compound	space group	system	theory	remark	result
Cr2CN	P-6m2, No. 187	(1+1) SL	LAK	-	reflectance at 589 nm 60.87 %; real refractive index (589 nm) 3.769; extinction coefficient κ (λ = 589 nm) 3.973; real refractive index (193 nm) 2.341; extinction coefficient κ (λ = 193 nm) 2.260
TaNbZn4Tl2	P4/mmm	1 + 1 superlattice	MGGAC	doubtful: the k-mesh, or the interpolation on it, may be too coarse	reflectance at 589 nm 48.64 %; real refractive index (589 nm) 4.151; extinction coefficient κ (λ = 589 nm) 2.408
NbZn2Tl	P4/mmm, No. 123	-	DFT-r2SCAN	-	reflectance at 589 nm 48.61 %; real refractive index (589 nm) 4.033; extinction coefficient κ (λ = 589 nm) 2.462; real refractive index (193 nm) 1.307; extinction coefficient κ (λ = 193 nm) 3.115
Nb5V5Pd2	Pmmm, No. 47	(1+1) SL	DFT-PBEsol	-	reflectance at 589 nm 62.08 %; real refractive index (193 nm) 0.851; extinction coefficient κ (λ = 193 nm) 2.423
MnP-type nickel germanide	-	-	optB86b-vdW	-	reflectance at 589 nm 56.99 %; real refractive index (589 nm) 3.228; extinction coefficient κ (λ = 589 nm) 3.485; real refractive index (193 nm) 1.095; extinction coefficient κ (λ = 193 nm) 2.436
Th2CuAgP2O2	P-4m2, No. 115	-	DFT-r2SCAN	-	reflectance at 589 nm 43.06 %; real refractive index (589 nm) 4.582; extinction coefficient κ (λ = 589 nm) 1.014; real refractive index (193 nm) 2.154; extinction coefficient κ (λ = 193 nm) 1.647
Hg3ZnSe2Te2	P3m1	-	SCAN	-	reflectance at 589 nm 31.91 %; real refractive index (589 nm) 3.414; extinction coefficient κ (λ = 589 nm) 0.756; real refractive index (193 nm) 1.716; extinction coefficient κ (λ = 193 nm) 2.065
CrMoAs4	P-6m2	1 + 1 superlattice	TASK	-	reflectance at 589 nm 44.78 %; real refractive index (589 nm) 4.370; extinction coefficient κ (λ = 589 nm) 1.679; real refractive index (193 nm) 1.519; extinction coefficient κ (λ = 193 nm) 2.660
AgBi	Pmma	-	DFT-PBEsol	-	reflectance at 589 nm 69.75 %; extinction coefficient κ (λ = 589 nm) 4.479; real refractive index (193 nm) 0.766; extinction coefficient κ (λ = 193 nm) 1.948
FeRuSi4	P4/mmm, No. 123	(1+1) SL	SCAN	-	reflectance at 589 nm 42.15 %; real refractive index (589 nm) 3.938; extinction coefficient κ (λ = 589 nm) 1.688; real refractive index (193 nm) 2.672; extinction coefficient κ (λ = 193 nm) 2.859
Al2SeSBrCl	Pm	1 + 1 superlattice	G0W0+BSE	-	reflectance at 589 nm 11.36 %; real refractive index (589 nm) 2.017
Hf4GaSn	Pbcm, No. 57	(2+2) SL	DFT-r2SCAN	-	reflectance at 589 nm 42.57 %; real refractive index (589 nm) 3.333; extinction coefficient κ (λ = 589 nm) 2.107; real refractive index (193 nm) 2.467; extinction coefficient κ (λ = 193 nm) 2.499
ordered MgSn0.5Ge0.5O3	Amm2, No. 38	(2+2) SL	evGW0@r2SCAN	-	reflectance at 589 nm 8.582 %; real refractive index (589 nm) 1.829; extinction coefficient κ (λ = 589 nm) 0.000; real refractive index (193 nm) 2.077; extinction coefficient κ (λ = 193 nm) 0.209
EuGe2-type barium disilicide	-	-	MS-B86bl	-	reflectance at 589 nm 40.29 %; real refractive index (589 nm) 3.246; extinction coefficient κ (λ = 589 nm) 1.928; real refractive index (193 nm) 1.052; extinction coefficient κ (λ = 193 nm) 2.263
ordered Hf0.5Zr0.5RhPdAg	Pmmm, No. 47	(1+1) SL	SOGGA	-	reflectance at 589 nm 60.63 %; real refractive index (589 nm) 5.819; extinction coefficient κ (λ = 589 nm) 3.553; real refractive index (193 nm) 1.209; extinction coefficient κ (λ = 193 nm) 2.016
AlGaSnBi2	P4/nmm, No. 129	(1+1) SL	DFT-r2SCAN	doubtful: this method may have relaxed the cell to another structure than the given one	reflectance at 589 nm 60.18 %; real refractive index (589 nm) 3.396; extinction coefficient κ (λ = 589 nm) 3.845; real refractive index (193 nm) 0.437; extinction coefficient κ (λ = 193 nm) 2.087
Sc2C3N6	C2/m, No. 12	-	DFT-r2SCAN	-	reflectance at 589 nm 19.78 %; real refractive index (589 nm) 2.602; extinction coefficient κ (λ = 589 nm) 0.000; real refractive index (193 nm) 1.532; extinction coefficient κ (λ = 193 nm) 1.282
MgZnC	P4/mmm	4 + 4 superlattice	DFT-PBEsol	-	reflectance at 589 nm 34.80 %; real refractive index (589 nm) 3.780; extinction coefficient κ (λ = 589 nm) 0.586; real refractive index (193 nm) 1.975; extinction coefficient κ (λ = 193 nm) 2.612
Cu3Sn	P6_3/mmc, No. 194	-	SCAN+rVV10	-	reflectance at 589 nm 58.31 %; real refractive index (589 nm) 3.095; extinction coefficient κ (λ = 589 nm) 3.596; real refractive index (193 nm) 1.341; extinction coefficient κ (λ = 193 nm) 2.077
LaCePt8	P4/mmm, No. 123	(1+1) SL	optPBE-vdW	-	reflectance at 589 nm 58.65 %; extinction coefficient κ (λ = 589 nm) 3.691; real refractive index (193 nm) 1.270; extinction coefficient κ (λ = 193 nm) 1.913
IrSnPb	P4/mmm, No. 123	(2+2) SL	rSCAN	-	reflectance at 589 nm 61.88 %; real refractive index (589 nm) 2.684; extinction coefficient κ (λ = 589 nm) 3.820; real refractive index (193 nm) 1.341; extinction coefficient κ (λ = 193 nm) 2.364
ordered ZrNbAl0.5Ga0.5	P4mm, No. 99	(1+1) SL	DFT (LDA)	-	reflectance at 589 nm 50.22 %; real refractive index (589 nm) 3.419; extinction coefficient κ (λ = 589 nm) 2.819; real refractive index (193 nm) 1.717; extinction coefficient κ (λ = 193 nm) 1.823
YbPdPtPb	P4/mmm, No. 123	(3+3) SL	TASK	-	reflectance at 589 nm 69.79 %; real refractive index (589 nm) 1.848; extinction coefficient κ (λ = 589 nm) 4.045; real refractive index (193 nm) 1.207; extinction coefficient κ (λ = 193 nm) 1.716
PtAg3	Pm-3m, No. 221	-	rSCAN	-	reflectance at 589 nm 60.84 %; real refractive index (589 nm) 1.831; extinction coefficient κ (λ = 589 nm) 3.269; real refractive index (193 nm) 1.141; extinction coefficient κ (λ = 193 nm) 1.339
LiSeAsS	Pm, No. 6	-	revPBE0	doubtful	reflectance at 589 nm 59.59 %; extinction coefficient κ (λ = 589 nm) 3.801
ordered IrSn0.5Ge0.5	P-3m1, No. 164	(2+2) SL	DFT-PBEsol	-	reflectance at 589 nm 61.00 %; real refractive index (589 nm) 2.110; extinction coefficient κ (λ = 589 nm) 3.459; real refractive index (193 nm) 1.693; extinction coefficient κ (λ = 193 nm) 2.574
PtMn4	I4/m, No. 87	-	DFT-r2SCAN	not the ground state; doubtful: two programs disagree under PBEsol	reflectance at 589 nm 70.52 %; extinction coefficient κ (λ = 589 nm) 5.340; extinction coefficient κ (λ = 193 nm) 2.353
ordered ZrIn0.5Al0.25Ga0.25	Cmmm, No. 65	(2+2) SL	DFT-PBEsol	doubtful: differences from other cells or methods may come from unequal k-meshes, smearings or other settings	reflectance at 589 nm 45.81 %; real refractive index (589 nm) 3.111; extinction coefficient κ (λ = 589 nm) 2.462; real refractive index (193 nm) 1.458; extinction coefficient κ (λ = 193 nm) 2.805
Ta2Pd	P4/nmm	-	DFT-PBEsol	-	reflectance at 589 nm 58.29 %; extinction coefficient κ (λ = 589 nm) 3.661; real refractive index (193 nm) 1.322
Al2Ga2N2PAs	Amm2	1 + 1 superlattice	DFT-r2SCAN	-	reflectance at 589 nm 23.59 %; real refractive index (589 nm) 2.866; extinction coefficient κ (λ = 589 nm) 0.240; extinction coefficient κ (λ = 193 nm) 2.432
Sr2MnZnO2Se2	P3m1, No. 156	-	N12-SX	-	reflectance at 589 nm 14.79 %; real refractive index (589 nm) 2.250; extinction coefficient κ (λ = 589 nm) 0.008; real refractive index (193 nm) 2.541; extinction coefficient κ (λ = 193 nm) 1.161
GeSeS	P-4m2	2 + 2 superlattice	DFT (LDA)	-	reflectance at 589 nm 30.49 %; real refractive index (589 nm) 3.424; extinction coefficient κ (λ = 589 nm) 0.362; real refractive index (193 nm) 1.785; extinction coefficient κ (λ = 193 nm) 2.040